First-principles data

Q: What does DFT (LDA) give for a (11-20)-oriented ordered Mg0.5Zn0.5O surface [R3m] (t_film = 8.0 Å)?
A: The electron affinity is 3.88 eV.

Task: estimate the HSE06@PBE result for a two-dimensional (2D) nanosheet of α-platinum dioxide [P63mc] (4L) (remark: doubtful).
Answer: electron affinity 5.14 eV

Task: estimate the rev-vdW-DF2 result for a sheet of NiPO3 [C2/m] (2 layers) (remark: not the ground state).
Answer: electron affinity 6.62 eV

Task: estimate the HSE06@PBE result for a neutral Ga vacancy (next to 1 Ga, 2 S and 1 Se) in a sheet of Ga2SeS (36-atom cell) (remark: doubtful).
Answer: electron affinity 5.86 eV

Q: What does r2SCAN+rVV10+SOC give for a two-dimensional (2D) nanosheet of ordered Sn0.5Ge0.5F2 [P21] (2L)?
A: The electron affinity is 2.46 eV.

Experiment gives BN (cubic, F-43m) an electron affinity of -0.3 eV.
Task: estimate the RPBE result for the (110) surface of BN [F-43m] (7.6 Å film).
Answer: electron affinity 3.94 eV

Task: estimate the rev-vdW-DF2 result for a (100)-oriented In3PAs2 surface [I-4m2] (t_film = 8.5 Å).
Answer: electron affinity 4.12 eV

Q: What does DFT (PBE) give for the (0001) surface of In2S3 [R-3c] (8.9 Å film)?
A: The electron affinity is 5.06 eV.

Task: estimate the HSE06@PBE result for a two-dimensional (2D) nanosheet of alpha-gallium telluride (2L).
Answer: electron affinity 3.42 eV

Q: What does DFT (LDA) give for a two-dimensional (2D) nanosheet of SnBiSbTe4 [R3m] (2L) (remark: doubtful)?
A: The electron affinity is 4.61 eV.

Q: What does DFT (PBE) give for a (010)-oriented In2GaP2As surface [Imm2] (t_film = 6.2 Å)?
A: The electron affinity is 4.61 eV.

Task: estimate the DFT (LDA) result for a two-dimensional (2D) nanosheet of rhombohedral chromium(III) chloride [R-3] (1 ML).
Answer: electron affinity 4.97 eV

Task: estimate the DFT (r2SCAN) result for a (0001)-oriented InGaO3 surface [R-3] (t_film = 19.1 Å).
Answer: electron affinity 3.92 eV

Task: estimate the DFT (LDA) result for a (001)-oriented film of zirconium silicate (ca. 8 Å thick).
Answer: electron affinity 3.71 eV

Task: estimate the DFT (r2SCAN) result for a two-dimensional (2D) nanosheet of Ge3H (chlorine replacing the outermost hydrogen).
Answer: electron affinity 5.85 eV

Q: What does PBE0@PBE give for a (110)-oriented rutile zinc fluoride surface [P42/mnm] (t_film = 6.8 Å)?
A: The electron affinity is 4.16 eV.